Simulation summary

[DFT (PBEsol)] L12 TiPt3 (Pm-3m), Ge substituting for Pt, 1 in 24: electronic density of states near the Fermi level (within about 0.4 eV) = 0.919 states/eV per atom
[r2SCAN meta-GGA] YSc3In2N6 (#164), neutral scandium on the indium site, supercell size: 36 atoms: mean outward NN displacement Δr around the defect = -0.047 Å, max. displacement of host atoms = 0.052 Å
[r2SCAN meta-GGA] Ca2Pd3AuAs4 (#115), neutral vacant arsenic site (site 2 of 3), supercell size: 40 atoms: electronic density of states near the Fermi level (within about 0.4 eV) = 0.409 states/eV per atom
[rVV10] Pt5SSe9 (P3m1), neutral Se interstitial, 45-atom cell, from the pure elements (remark: doubtful: the cell, or its vacuum, may be too small for this result): formation enthalpy = 2.02 eV
[r2SCAN meta-GGA] 4H-metallic silver, substitutional molybdenum atom (site 1 of 2), 1 out of 36: electronic density of states near the Fermi level (within about 0.4 eV) = 0.287 states/eV per atom, spin polarisation of the electronic states near the Fermi level = -5.72 %
[MVS] HfSTe (#6), 2D form, 2-layer stack: conduction band minimum below the vacuum level = 5.08 eV
[PBEsol+DMFT] V3PdCu(110) slab (#107), 4.2 Å thin film: largest long-lived d-shell local moment in the paramagnetic state = 0.537 μ_B, highest instantaneous on-site magnetic moment of the d electrons = 2.070 μ_B, quasiparticle mass enhancement = 1.455
[vdW-DF-C09] BaSrMgSi2O7 (#4) (remark: doubtful: it includes the strain energy of another functional's geometry): ΔE_f = -3.17 eV/atom